ErPtSn [P-62m], (0001) surface, ending in Er3Pt over Pt2Sn3; r²SCAN; workfunction: 3.22 eV
zircon-type hafnium orthosilicate [I4₁/amd], Zrᵢ migration, 4+ charge state; r²SCAN; ΔEm ([0 0 1] direction): 1.39 eV; upper bound on the 3D migration barrier: 2.21 eV